Q: What does HSE give for a Si vacancy with added H near the interface of nitrided SiO2 on 4H-SiC(11-20) (distance 2.2 Å from interface 1 into 4H-SiC) (remark: one site in one model; the passivant doesn't stay bonded at the defect; the defect moves or rebonds away from this site; its depth differs with its charge)?
A: The spin-only total magnetic moment of the supercell, charge state +1 is 2 Bohr magnetons, the H–N bond length, the shortest bond of the H atom, in charge state +1 is 1.026 Å, the Q(H) from IAO analysis, charge state +1 is 0.33 e and the largest Hirshfeld atomic magnetic moment, on C, in charge state +1 is 1.09 Bohr magnetons.